Computed values

| Crystal | Symmetry | experimental value | Theory | Result |
|---|---|---|---|---|
| PbPtSe | Pca21 | - | vdW-DF3-opt2 | density 11.94 g/cm³; energy above competing phases 30 meV/atom; states at Fermi level 0.16 per eV per atom |
| Tl4Nb2O7 | P-3m1 | - | r2SCAN meta-GGA | density 6.96 g/cm³; energy above competing phases 29 meV/atom; cohesive energy 5.08 eV/atom |
| SmPtSn | P-62m | - | r2SCAN meta-GGA | density 11.48 g/cm³; energy above competing phases -130 meV/atom; states at Fermi level 0.29 per eV per atom |
| Sc3HfN4 | Cmmm | - | r2SCAN meta-GGA | density 6.73 g/cm³; energy above competing phases -4 meV/atom; cohesive energy 6.88 eV/atom; states at Fermi level 0.15 per eV per atom |
| CaNiPd3O8 | R-3m | - | r2SCAN meta-GGA | density 5.22 g/cm³; energy above competing phases 31 meV/atom; cohesive energy 4.28 eV/atom |
| η-carbide-type Zr3Zn3O | - | - | r2SCAN+rVV10 | density 7.40 g/cm³; energy above competing phases 12 meV/atom; cohesive energy 4.79 eV/atom; states at Fermi level 0.59 per eV per atom |
| Cu3Au13 | Amm2 | - | r2SCAN meta-GGA | density 17.28 g/cm³; energy above competing phases 19 meV/atom; cohesive energy 3.52 eV/atom; states at Fermi level 0.27 per eV per atom |
| Al2VO5 | Cmcm | - | r2SCAN meta-GGA | density 3.83 g/cm³; energy above competing phases 46 meV/atom; cohesive energy 6.26 eV/atom |
| BiSbTe3 | R-3m | - | rev-vdW-DF2 | density 7.01 g/cm³; energy above competing phases 3 meV/atom |
| BaNiTeO6 | P312 | - | r2SCAN+U | density 5.40 g/cm³; energy above competing phases 14 meV/atom |
| Sr12Mn6O23 | P-1 | - | r2SCAN+U | density 5.34 g/cm³; energy above competing phases 6 meV/atom |
| Sm3(BO3)S3 | P-1 | - | r2SCAN meta-GGA | density 5.79 g/cm³; energy above competing phases -5 meV/atom |
| TiMo | Pm-3m | - | r2SCAN+rVV10 | density 7.68 g/cm³; cohesive energy 5.46 eV/atom; states at Fermi level 1.788 per eV per atom |
| MnFe4Ga | P-3m1 | - | r2SCAN meta-GGA | density 7.86 g/cm³; energy above competing phases 42 meV/atom; cohesive energy 4.18 eV/atom; states at Fermi level 0.62 per eV per atom |
| Ba2TbWO6 | Fm-3m | - | r2SCAN meta-GGA | density 7.92 g/cm³; energy above competing phases 8 meV/atom |
| ordered inverse spinel Zn2TiO4 | - | Zn2TiO4 (spinel, Fd-3m): density = 5.12 g/cm³ | r2SCAN meta-GGA | density 5.34 g/cm³; energy above competing phases 13 meV/atom; cohesive energy 5.07 eV/atom |